- tungsten disulfide (space group P-6m2): r²SCAN+rVV10 and r²SCAN strongest Raman line 356 cm-1, strongest Raman line percent of area 55, strongest Raman line efficiency 1600 ×10⁻⁹ per cm per sr, total Raman efficiency 2800 ×10⁻⁹ per cm per sr, mean electronic permittivity 10.16; vs measured: WS2 (3R, R3m): electronic permittivity = 19 (in the basal plane, 298 K, derived from reflectance at 0.83 um)
- hexavanadium tridecaoxide (space group C2/m): r²SCAN+U nearest neighbours (V–O) 1.64 Å
- BaRh₂Sn₂ (space group I4/mmm): PBEsol + SOC phonon-limited resistivity at 300 K 27 μΩ cm
- lanthanum silver oxysulfide (space group P4bm): r2SCAN mean on site force constant (Ag) 50 N/m, mean on site force constant (La) 181 N/m, mean on site force constant (O) 141 N/m, mean on site force constant (S) 79 N/m